First-principles data

Q: What does r2SCAN+rVV10 give for indium digermanate (Fd-3m)?
A: The formation energy is -1.92 eV per atom.

Q: What does r2SCAN+rVV10 give for Sc2TeS2 (Immm)?
A: The density is 3.76 g/cm³, the energy above competing phases is 25 meV/atom and the cohesive energy is 5.33 eV/atom.

Q: What does r²SCAN give for Bi2Ba3Se6 (C2/m)?
A: The volume is 33.5 Å³ per atom.

Task: estimate the r2SCAN+D4 result for Sb(TeO3)Cl (Pnma).
Answer: theoretical band gap 3.77 eV

Task: estimate the r²SCAN result for RhSmH3 (Cmcm).
Answer: formation energy -0.68 eV per atom

Task: estimate the r²SCAN result for Hf24PbSi15 (Imm2).
Answer: theoretical band gap 0.00 eV

Task: estimate the HSE06 with spin-orbit coupling where it matters, averaged at 300 K, over all directions result for SnCdCu2Te2S2 (Fmm2).
Answer: mean hole mass in HSE06 0.44 mₑ

Task: estimate the r²SCAN result for a (01-12) slab of Cd2Rh3Ni (R-3m) (no spin).
Answer: surface energy 1.61 J/m²